When C$_7$H$_5$As in Pc, #7 is calculated with HISS+SOC, the conduction-band effective mass is 1.72 m0.
We ran PET-OMat-S (machine-learned potential) on YPd2P2 in P4/nmm and found that its incompressibility is 128 GPa.
When Ga$_3$Nb$_4$ in P6/mmm, #191 (-0.5% uniaxial deformation along [1$\bar{1}$00]) is calculated with DFT (r2SCAN), the average volume per atom is 16.4 A^3/atom.
We ran HSE06+D3 on CSe2 in P42/mnm (at 6 GPa) and found that its calculated minimum vertical band gap is 2.082 eV.
When B$_4$CrMoNb$_4$ in P4/m, #83 (cell parameters taken from Nb$_4$CrCuB$_4$) is calculated with MACE-MPA-0 (machine-learned potential), the incompressibility is 366 GPa.
When Cd$_6$S$_2$Se$_3$Te in Pm, #6 (-1.6% uniaxial deformation along [001]) is calculated with HSE06@PBE, the calculated minimum vertical band gap is 1.132 eV.
When Ag$_2$Au$_2$Pt in Cm, #8 is calculated with PET-OMAD-S (machine-learned potential), the ΔH$_f$ is 0.00 eV per atom.
We ran DFT (r2SCAN) on Au8Cd3 in C2/m and found that its average volume per atom is 18.1 A^3/atom.
When Se$_3$Ta$_2$ in P2$_1$/m, #11 (ε$_{biax}$ = +1.5% in the (100) plane) is calculated with HISS, the calculated band-gap energy is 0.00 eV.
When As$_4$Ba$_3$Bi in Immm, #71 is calculated with hybrid DFT (HSE06) (remark: doubtful), the near-Fermi-level density of states (DOS, window half-width ≈ 0.2 eV) is 0.212 states/eV per atom.
When Co$_2$Ga$_3$Mg$_2$ in C2/m, #12 (+2% (001) biaxial strain, out-of-plane dimension fixed) is calculated with DFT (r2SCAN), the ⟨d$_{NN}$⟩ is 2.470 Å, the d$_{min}$(Ga–first shell) is 2.348 Å and the longest Ga–neighbour distance in the first coordination sphere is 3.235 Å.
When C$_2$N$_4$Ti$_3$Zr$_3$ in Pmm2, #25 is calculated with hybrid DFT (HSE06), the near-Fermi-level density of states (DOS, window half-width ≈ 0.4 eV) is 0.255 states/eV per atom.
We ran DFT (r2SCAN) on Co$_2$P$_2$Y in I4/mmm, #139 and found that its incompressibility is 154 GPa.
We ran MACE-MPA-0 (machine-learned potential) on AuCdGe$_2$Sr in I$\bar{4}$m2, #119 (remark: without LO-TO splitting) and found that its highest Γ-point phonon frequency is 215 cm⁻¹.
We ran PET-OMat-S (machine-learned potential) on HfPd$_6$Sn in P4/mmm, #123 (remark: without LO-TO splitting) and found that its highest Γ-point phonon frequency is 191 cm⁻¹.
We ran DFT (r2SCAN) on BC$_2$Ni$_3$Sc$_6$Zn$_3$ in C2/m, #12 and found that its near-Fermi-level density of states (DOS, window half-width ≈ 0.4 eV) is 0.654 states/eV per atom.